Computed values

With rev-vdW-DF2, we obtain for a neutral vacant Mo site in molybdenite (molybdenum disulfide) in P63/mmc, hexagonal (24-atom supercell) an average displacement of first-nearest-neighbor atoms away from the defect site of -0.008 Å and a maximum host-atom displacement of 0.030 Å.

Calculations on a neutral Si vacancy (site 2 of 2) in Ti2PtNiSi2 in Pmc21 (24-atom cell) with DFT-PBE yield an average displacement of first-nearest-neighbor atoms away from the defect site of -0.061 Å and a maximum host-atom displacement of 0.171 Å.

Calculations on a neutral vacant La site in LaAu2 in Imma, orthorhombic (24-atom supercell) with DFT-PBE yield an average displacement of first-nearest-neighbor atoms away from the defect site of 0.008 Å and a maximum host-atom displacement of 0.209 Å.

With DFT-PBEsol, we obtain for a neutral Ti vacancy in TiP in Fm-3m (32-atom cell) an average displacement of first-nearest-neighbor atoms away from the defect site of -0.091 Å and a maximum host-atom displacement of 0.091 Å.

Calculations on a neutral vacant C site (site 5 of 6) in Ti2Ta2NbVC6 in Amm2, orthorhombic (24-atom supercell) with DFT-r2SCAN yield an average displacement of first-nearest-neighbor atoms away from the defect site of 0.122 Å and a maximum host-atom displacement of 0.227 Å.

Calculations on a neutral vacant Y site in alpha-yttrium trialuminide (24-atom supercell) with DFT-r2SCAN yield an average displacement of first-nearest-neighbor atoms away from the defect site of -0.151 Å and a maximum host-atom displacement of 0.258 Å.

Calculations on a neutral Bi-on-Sn antisite in Cu2SnBi in P-6m2, hexagonal (32-atom supercell) with DFT-PBEsol yield an average displacement of first-nearest-neighbor atoms away from the defect site of 0.050 Å and a maximum host-atom displacement of 0.051 Å.

Calculations on a neutral vacant Mo site (site 1 of 2) in TiMo3S8 in P-6m2, hexagonal (36-atom supercell) with PBE+D3(BJ) yield an average displacement of first-nearest-neighbor atoms away from the defect site of 0.053 Å and a maximum host-atom displacement of 0.102 Å.